## AcMgSi (space group P4/nmm)
r2SCAN results
highest magnetic moment on any atom: 0.23 Bohr magnetons
μ_0M_s: 0.11 T
abs((N_↑ − N_↓)/(N_↑ + N_↓)) at EF: 8 %
energy of the lowest non-ferromagnetic order relative to the ferromagnetic state: 13 meV per magnetic atom

## KCaBr3 (space group Cmcm)
r2SCAN results
E_form: -2.2 eV atom⁻¹